Computed values

compound, symmetry, case, theory, remark, result
zircon (ZrSiO4), -, "Si vacancy (VSi), μ_tot(q = -1) = 1 μB, μ_tot(q = -2) = 0 μB, q = -2 in a metastable atomic configuration", DD-r²SCAN, one charge is never the lowest (negative U); such values missed their lab check, "reorganisation energy λ for q = -1, starting at the q = -2 equilibrium geometry 2.33 eV; reorganisation energy λ for q = -2, starting at the q = -1 equilibrium geometry 1.81 eV"
α-cristobalite SiO2(101) with 4.9 single silanols per nm², -, "Hf atom (in C8H20HfN2; bonded to 2 N, and to 2 O of the surface) of the adsorbed product of the step O-Hf(NEt2)3* + H → O-Hf(NEt2)2* + HNEt2 (earlier: Hf(NEt2)4 binds at O-H and loses NEt2 as HNEt2), coverage 0.61 per nm²", PBEsol ΔSCF on r²SCAN+rVV10 geometries, not checked against measurements; the product may have lower forms; about the mean of a spin-split line; less sure for a transition metal in a compound, core-level Hf 4f7/2 binding-energy shift (relative to Hf bonded to 4 N in gaseous Hf(NEt2)4) 0.55 eV
Mo3Al, Pm-3n, "Cr3Si-type structure, in shear on (011) along [100], other stresses relaxed", PBEsol, -, true shear stress at a shear strain of 21% 20.4 GPa; true shear stress at a shear strain of 24.5% 22.5 GPa; true shear stress at a shear strain of 28% 24.0 GPa; true shear stress at a shear strain of 31.5% 24.4 GPa; true shear stress at a shear strain of 35% 23.6 GPa
amorphous In-Ga-Zn-O (In:Ga:Zn = 2:1:2), -, "O atom (bonded to 1 In and 2 Ga; 3.70 Å from the defect) at interstitial H (charge +1; as a hydroxyl; nearest metals Ga at 2.5 Å, Ga at 2.5 Å, Zn at 2.6 Å, In at 2.7 Å and In at 2.7 Å)", HSE06 on r²SCAN geometries, such values missed their lab check; a learned potential made the glass; includes a lasting rearrangement of the glass, ¹⁷O C_Q 5.63 MHz
Ir(acac)3* on the Ir(100) surface, -, acac: acetylacetonate, detailed balance with unit sticking on optB88-vdW//rev-vdW-DF2, the same calculation in rev-vdW-DF2 missed its lab check on binding energies, lg(k_des/s⁻¹) at T = 200 °C -11.0; lg(k_des/s⁻¹) at T = 300 °C -5.2; lg(k_des/s⁻¹) at T = 400 °C -1.1
cubic zinc telluride, -, "As dopant on a Zn site (AsZn), charge state +1", r2SCAN, -, As self-force constant (same in all directions) 6.3 eV/Å²
second intermediate in the aqueous cleavage of the Ti-O bond of Ti(OSiH3)2(OH)-OSiH3 (a cluster model of a silicate of Ti) by H2O2 (keeping its O-O bond), -, "3 further explicit waters, etchant at 1 mol/L, a path on which the metal first binds the new group; at this point: with the bond whole and a new group other than water on the metal", ωB97M-V/SMD//B3LYP-D4, -, Ti-O Wiberg bond order (bond to the leaving group) 0.74; intrinsic atomic orbital partial charge on the central titanium atom 1.46 e; IAO-derived partial atomic charge on the O being displaced -0.92 e
"mono-F-terminated Si(111), one F per top-layer Si", -, "etch step ClF(g) → Cl (on the site's own Si) + F (on the site's own Si), with the surface's Si-Si (the named bond) and Si-F parted, and Si-F formed (the first reaction of ClF near the Si-Si back bond of (*Si)3SiF), surface area of 1.15 nm² per cell", transition-state theory on RPBE//r²SCAN+rVV10, r2SCAN+rVV10 missed its lab check on barriers; another bond may react more easily, "log10 of the rate per vacant site in s⁻¹ for barrier crossing from the gas phase, 1 Torr and 25 °C -11.3; log10 of the rate per vacant site in s⁻¹ for barrier crossing from the gas phase, 1 Torr and 250 °C -5.1; log10 of the rate per vacant site in s⁻¹ for barrier crossing from the gas phase, 1 Torr and 600 °C -1.6"
monoclinic ZrO2(010) between TiN(001) electrodes with 5.5 more O per nm², -, N atom (bonded to 5 Ti at 2.06 to 2.10 Å; 2.2 Å from the defect's centre; 4.3 Å into the electrode from the electrode's outer plane) at a Ti vacancy (4.3 Å into the electrode from the electrode's outer plane) in a stack, r2SCAN, one small model of the interface, ground-state Bader charge of N -1.71 e
diamond-cubic germanium, -, "complex formed by N at a substitutional site and In at a substitutional site (NGe–InGe), at the measured lattice, charge 0, atom: In with 1 N at 2.34 Å and 3 Ge at 2.60 to 2.61 Å, part of the defect", r²SCAN ΔSCF, "such values missed their lab check, which had only other elements; one k-point can split like atoms by about 0.3 eV", In 3d core-level shift with respect to In_Ge in the -1 charge state 0.79 eV; In 3d initial-state CLS vs. In_Ge (q = -1) 0.64 eV; final-state contribution to the In 3d core-level shift relative to In on the Ge site in charge state -1 0.15 eV
amorphous ternary oxide containing indium and gallium in a mole ratio of 1 to 2, -, "O atom (bonded to 3 In and 1 Ga; to 2 In and 1 Ga without the defect; 3.14 Å from the defect) at interstitial H (charge -1; as a hydroxyl; nearest metals Ga at 2.5 Å, Ga at 2.5 Å, Ga at 2.5 Å, Ga at 2.6 Å and In at 2.8 Å)", HSE06 on r²SCAN geometries, "such values missed their lab check; a learned potential made the glass; metals trap two of the electrons, and in HSE06 such forms are almost never as stable as charge +1; includes a lasting rearrangement of the glass", ¹⁷O C_Q -1.22 MHz
4H-SiC, P63mc, "B on Si's site next to Ga on Si's site, 4H polytype, charge -1, spin 1/2, on the hexagonal site of Si and the hexagonal site of Si, about C1 symmetry, nucleus: C with 4 Si at 1.88 to 1.89 Å, 2.96 Å from the atom with the most spin", r²SCAN on HSE06 geometries, in a test radical the isotropic part was over 25% off the all-electron value, ¹³C isotropic hyperfine parameter a_iso 12.2 MHz; ¹³C anisotropic hyperfine parameter b (A∥ = a + 2b) 6.86 MHz
CoAl (cobalt aluminide), "Pm-3m, No. 221", "tensile loading in the [221] direction, uniaxial stress state", r2SCAN, "run without spin, though a magnetic state lies lower at the highest stress", transverse strain ε⊥ orthogonal to [1-10] and the load under an applied tensile strain of 1% -0.3 %; transverse strain ε⊥ orthogonal to [1-10] and the load under an applied tensile strain of 2.5% -0.6 %; transverse strain ε⊥ orthogonal to [1-10] and the load under an applied tensile strain of 5% -1.2 %; transverse strain ε⊥ orthogonal to [1-10] and the load under an applied tensile strain of 7.5% -1.7 %; transverse strain ε⊥ orthogonal to [1-10] and the load under an applied tensile strain of 10% -2.2 %; transverse strain ε⊥ orthogonal to [1-10] and the load under an applied tensile strain of 12.5% -2.8 %
gaseous PdCpH, -, name: (cyclopentadienyl)hydridopalladium, B2GP-PLYP-D3(BJ)//ωB97X-D3(BJ), not checked against measurements, vertical ionization potential 7.59 eV; adiabatic ionization energy (rearranged cation) 6.59 eV; vertical electron affinity EA_v 0.99 eV; adiabatic electron affinity (AEA) 1.37 eV
"bare tetragonal SrTiO3(001), SrO-ended", -, "ordered monolayer of the sulfonic acid C12H26O3S (R-SO3H → RSO3* + H*, R = dodecyl, H* on a surface anion), coverage 4.95 molecules nm⁻², 3 per surface cell", rev-vdW-DF2, this kind of calculation missed its lab check; such changes were mostly too negative, coating-induced work function change Δφ from the vacuum level shift under flat-band conditions 1.99 eV
atomic oxygen incorporated interstitially just below the Al-terminated (110) facet of Al3Ti, -, "weakest-bound O at 5.7 atoms/nm² (4/cell), most stable site at 2.15–5 Å depth, others still adsorbed", rev-vdW-DF2, -, "lowest of the three O normal-mode frequencies in a rigid host 406 cm^-1; middle of three vibrational eigenfrequencies with only the O atom free to move 425 cm^-1; O local vibrational mode (LVM) frequency, highest of three, host frozen 536 cm^-1"
diffusion of the interstitial O along the Σ5 (310)[001] symmetric tilt grain boundary in fluorite CoSi2, -, -, PBEsol, not checked against measurements, segregation energy of the defect from the CoSi2 lattice interior (negative = trapped at the boundary) -1.54 eV
"rearranged form of fluorinated wurtzite ZnO(10-10), with F", -, "recoil ejection of Zn from the surface, kick along the outward normal to the Zn atom, which has 4 Zn-F and 1 Zn-O bonds to the surface and lies 1.34 Å below the highest atom, 1.34 nm² cell at 0 K, one trajectory after a recoil of 4.854 eV, the departing fragment being the kicked atoms with any ligands that hung on them, less any that have broken away", r²SCAN molecular dynamics, "may be off, as the trajectory didn't conserve energy well", "restoring force acting on the outgoing fragment, t = 15.32 fs 3.61 eV/Å; restoring force acting on the outgoing fragment, t = 33 fs 1.43 eV/Å; restoring force acting on the outgoing fragment, t = 50.99 fs 1.03 eV/Å; restoring force acting on the outgoing fragment, t = 74.99 fs 1.22 eV/Å; restoring force acting on the outgoing fragment, t = 104.99 fs 1.81 eV/Å; restoring force acting on the outgoing fragment, t = 152.99 fs 1.18 eV/Å"
pristine tantalum (110) substrate, -, "Si atom (in SiH; bonded to H, and to 4 Ta of the surface) of reacted SiH4 (split into SiH (on Ta) and 3 × H (on Ta)), 0.81 nm⁻² coverage", r²SCAN ΔSCF on r²SCAN+rVV10 geometries, not checked against measurements; other products may be lower, "EB(Si 2p3/2) + Φ(adsorbate-free surface) − EB(Si 2p3/2 of Si bonded to 4 H in gas-phase SiH4) -3.99 eV; initial-state Si 2p3/2 binding energy shift (vs. Si bound to 4 H in gaseous SiH4, work function of the adsorbate-free surface added) 0.18 eV; final-state (FS) term of the Si 2p3/2 CLS (ref. Si bound to 4 H in SiH4 gas, adsorbate-free surface WF added) -4.17 eV"
α-alumina, "R-3c, No. 167", "complex formed by H in an interstitial position and a C dopant on an O site (H_i–C_O), N↑ − N↓ equivalent to 1 μB at q = -2 and 0 μB at q = -3", DD-r²SCAN, one charge is never the lowest (negative U); the pair isn't bound at some charges; such values missed their lab check, "classical (Franck-Condon) emission energy for radiative electron capture at charge -2 1.01 eV; vertical defect-to-conduction-band transition energy, initial charge -3 5.97 eV; vertical PL energy, valence band hole captured by the defect at q = -3 4.18 eV; optical ionization energy (vertical) for hole detrapping from charge -2 9.14 eV"
glassy La2Si2O7, -, "reaction La-O + H2 → La-H + H-O of one molecule with one La-O bond, one 2.36 Å bond screened for low saddle-point and product energies, nearest neighbours 7 O for the attacked La and 3 La for the leaving O, whose remaining bonds lie 109° and 110° from this one", r²SCAN+rVV10, a learned potential made the glass; the attacked bond doesn't fully break, ΔE_ZPE at the TS (vs. free gas + empty glass) 0.08 eV
CeO2 (ceria), "Fm-3m, No. 225", "CaF2 prototype, tensile axis ∥ [100], all other σij = 0", RPBE, past the first instability in r2SCAN, true tensile stress at 7.5% strain 19.3 GPa; true tensile stress at 10% strain 25.0 GPa; true tensile stress at 12.5% strain 30.5 GPa; true tensile stress at 15% strain 35.6 GPa; true tensile stress at 17.5% strain 40.3 GPa; true tensile stress at 20% strain 44.5 GPa
one F atom on free-standing monolayer h-BN with a single N vacancy, -, "the relaxed defect's two sides differ, and one is called the upper", rev-vdW-DF2 on r²SCAN+rVV10 geometries, "r2SCAN+rVV10 missed the one such barrier measured; only between two bound sites, not for getting free; leaving the opening costs more; partly strain, at r2SCAN+rVV10's lattice constant", "barrier for passage through the layer for an atom arriving from above, measured from where it lands 3.68 eV; ΔE‡ for passage from below, landing-site reference 3.68 eV"
PtAl2, Fm-3m, "free-standing 2.29 nm thick (110) film, 11 atomic layers", RPBE on rescaled r²SCAN geometries, not checked against measurements, energy per atom relative to the bulk crystal at 0 K 0.115 eV atom⁻¹; (E − E_bulk)/A at 0 K (A the nominal surface area) 1.20 J/m^2